Calculations on sulfur on the oxygen site in monoclinic hafnium oxide (charge +1, spin 1/2, on the O site with 3 Hf at a mean 2.08 Å, about C1 symmetry, nucleus: Hf with 6 O at 2.06 to 2.17 Å and 1 S at 2.44 Å, 2.44 Å from the atom with the most spin) with DD-PBE0 on HSE06 geometries (remark: this charge is never the stable one; the isotropic part lacks core polarization) yield an isotropic ¹⁷⁷Hf hyperfine coupling a of -13.5 MHz and an axial ¹⁷⁷Hf hyperfine coupling b (A∥ = a + 2b) of -0.70 MHz.